{"compound": "amorphous InGaZnO4", "system": "Ga atom (bonded to 4 O; 2.58 Å from the defect) at an O vacancy holding two H (charge +2; as one H on metal and a hydroxyl; the missing O was bonded to 1 Ga and 3 Zn; nearest metals Zn at 1.8 Å, Zn at 1.9 Å, Zn at 2.7 Å, Ga at 3.1 Å and In at 3.4 Å)", "method": "r²SCAN", "remark": "such values missed their lab check; a learned potential made the glass", "NQCC C_Q for Ga-71 [MHz]": 22.5, "quadrupolar asymmetry parameter ηQ": 0.43}
{"compound": "a-InGaZnO (In:Ga:Zn = 1:1:4)", "system": "Ga atom (bonded to 4 O; 2.85 Å from the defect) at interstitial H (charge -1; as a hydroxyl; nearest metals Zn at 2.4 Å, Zn at 2.5 Å, Ga at 2.5 Å, Ga at 2.8 Å and In at 3.2 Å)", "method": "r²SCAN", "remark": "such values missed their lab check; a learned potential made the glass; it may ionize in a larger cell; metals trap two of the electrons, and in HSE06 such forms are almost never as stable as charge +1; includes a lasting rearrangement of the glass", "NQCC C_Q for Ga-71 [MHz]": -12.8, "quadrupolar asymmetry parameter ηQ": 0.23}
{"compound": "a-Ga-Zn-O (cation ratio Ga:Zn = 5:1)", "system": "Ga atom (with a share of the trapped electrons; neighbours O at 1.86, 1.95 and 1.96 Å; H at 1.90 Å; nearest metal Ga at 2.48 Å; 1.52 Å from the defect) at an O vacancy holding one H (charge -1; as H on metal; the missing O was bonded to 3 Ga; nearest metals Ga at 1.5 Å, Ga at 1.7 Å, Ga at 2.1 Å, Ga at 3.2 Å and Ga at 3.4 Å)", "method": "LAK on r2SCAN geometries", "remark": "such values missed their lab check; a learned potential made the glass; metals trap two of the electrons, and in HSE06 such forms are almost never as stable as charge +1; the sign means little, as η is near 1", "NQCC C_Q for Ga-71 [MHz]": 24.0, "quadrupolar asymmetry parameter ηQ": 0.93}
{"compound": "amorphous In-Ga-Zn oxide (In:Ga:Zn = 1:3:6)", "system": "Ga atom (bonded to 4 O; 3.45 Å from the defect) at interstitial H (charge -1; as H on metal; nearest metals Zn at 1.6 Å, Zn at 1.7 Å, Ga at 2.3 Å, Zn at 2.8 Å and In at 3.1 Å)", "method": "HSE06 on r2SCAN geometries", "remark": "such values missed their lab check; a learned potential made the glass; usually not the lowest form at this charge", "NQCC C_Q for Ga-71 [MHz]": -20.8}
{"compound": "a-Ga2O3", "system": "Ga atom (bonded to 5 O at 1.82 to 2.13 Å), no defects, quench #3", "method": "r2SCAN with semicore states", "remark": "such values missed their lab check; a learned potential made the glass", "NQCC C_Q for Ga-71 [MHz]": -26.8}
{"compound": "a-InGaZnO (In:Ga:Zn = 2:2:1)", "system": "Ga atom (bonded to 4 O at 1.83 to 1.91 Å), no defects, quench #1", "method": "HSE06 on r2SCAN geometries", "remark": "such values missed their lab check; a learned potential made the glass", "NQCC C_Q for Ga-71 [MHz]": 16.2}
{"compound": "a-In-Ga-O (cation ratio In:Ga = 1:1)", "system": "Ga atom (bonded to 4 O at 1.82 to 1.87 Å) (the highest in coupling of 3 such), no defects, quench #4", "method": "HSE06 on r2SCAN geometries", "remark": "such values missed their lab check; a learned potential made the glass", "NQCC C_Q for Ga-71 [MHz]": 18.8}
{"compound": "amorphous In-Ga-Zn oxide (In:Ga:Zn = 1:1:2)", "system": "Ga atom (bonded to 4 O; 3.37 Å from the defect) at interstitial H (charge +1; as a hydroxyl; nearest metals Ga at 2.5 Å, Zn at 2.6 Å, Zn at 2.6 Å, Ga at 2.7 Å and In at 2.7 Å)", "method": "HSE06 on r2SCAN geometries", "remark": "such values missed their lab check; a learned potential made the glass", "NQCC C_Q for Ga-71 [MHz]": 7.9}
{"compound": "amorphous In-Ga-Zn oxide (In:Ga:Zn = 1:2:1)", "system": "Ga atom (bonded to 4 O; 3.08 Å from the defect) at interstitial H (charge -1; as a hydroxyl; nearest metals Zn at 2.3 Å, Ga at 2.4 Å, Zn at 2.9 Å, In at 2.9 Å and Ga at 3.0 Å)", "method": "r²SCAN", "remark": "such values missed their lab check; a learned potential made the glass; metals trap two of the electrons, and in HSE06 such forms are almost never as stable as charge +1; includes a lasting rearrangement of the glass", "NQCC C_Q for Ga-71 [MHz]": -17.6, "quadrupolar asymmetry parameter ηQ": 0.43}
{"compound": "a-In-Ga-O (cation ratio In:Ga = 1:5)", "system": "Ga atom (bonded to 6 O; 3.71 Å from the defect) at an O vacancy (charge +2; the missing O was bonded to 2 In and 2 Ga; nearest metals Ga at 2.0 Å, In at 2.4 Å, In at 3.0 Å, Ga at 3.1 Å and In at 3.3 Å)", "method": "LAK on r2SCAN geometries", "remark": "such values missed their lab check; a learned potential made the glass; includes a lasting rearrangement of the glass", "NQCC C_Q for Ga-71 [MHz]": -12.6}
{"compound": "a-In-Ga-O (cation ratio In:Ga = 1:2)", "system": "Ga atom (bonded to 4 O; to 5 O without the defect; 2.03 Å from the defect) at an O vacancy holding one H (charge +1; as H on metal; the missing O was bonded to 1 In and 2 Ga; nearest metals Ga at 1.9 Å, Ga at 2.0 Å, In at 2.3 Å, In at 3.3 Å and Ga at 3.5 Å)", "method": "HSE06 on r2SCAN geometries", "remark": "such values missed their lab check; a learned potential made the glass", "NQCC C_Q for Ga-71 [MHz]": -28.4}
{"compound": "a-InGaZnO (In:Ga:Zn = 2:1:3)", "system": "Ga atom (bonded to 5 O at 1.87 to 2.19 Å), no defects, quench #2", "method": "r²SCAN", "remark": "such values missed their lab check; a learned potential made the glass; the sign means little, as η is near 1", "NQCC C_Q for Ga-71 [MHz]": -16.7, "quadrupolar asymmetry parameter ηQ": 1}